compound & system & theory & remark & result \\
\hline
dimerized Si$_{0.5}$Ge$_{0.5}$(100)-(2×1) with all dimer atoms singly capped by hydrogen & etch step (*Ge)2(*SiH)Ge• + CH2F2(g) → (*Ge)2(*SiH)GeF + CH2F(g) (the dangling bond taking F from CH2F2), 1.22 nm² surface cell & transition-state theory on HSE06-D3(BJ)//r²SCAN+rVV10 with a ωB97M-V cluster correction & r2SCAN+rVV10 missed its lab check on barriers; one random arrangement of the alloy; semilocal DFT tends to lower or remove radicals' barriers & log₁₀ of the barrier-crossing rate (s⁻¹ per free site) from the gas phase at 25 °C and 1 Torr -21.3; log₁₀ of the barrier-crossing rate (s⁻¹ per free site) from the gas phase at 250 °C and 1 Torr -10.7; log₁₀ of the barrier-crossing rate (s⁻¹ per free site) from the gas phase at 600 °C and 1 Torr -4.8; log10 of the rate constant in s⁻¹ for reaction from the adsorbed state at 25 °C -13.7; log10 of the rate constant in s⁻¹ for reaction from the adsorbed state at 250 °C -2.3 \\
clean SrO-terminated (001) surface of tetragonal SrTiO$_3$ & etch step CF4(g) → CF3 (on 1 O and 1 Sr) + F (on 4 Sr and 1 Ti), with the surface's Ti-O, Sr-O and Sr-O parted (CF4 breaking its C-F bond), 1.21 nm² surface cell & transition-state theory on ωB97M-V//r²SCAN+rVV10 & not checked against measurements & log10 r (r in s⁻¹ per free site) from the gas phase at 1 Torr, 25 °C -21.6; log10 r (r in s⁻¹ per free site) from the gas phase at 1 Torr, 250 °C -11.3; log10 r (r in s⁻¹ per free site) from the gas phase at 1 Torr, 600 °C -5.6; log10 of the rate constant (s⁻¹) from the adsorbed state at 25 °C -15.5; log10 of the rate constant (s⁻¹) from the adsorbed state at 250 °C -3.7; log10 of the rate constant (s⁻¹) from the adsorbed state at 600 °C 2.7 \\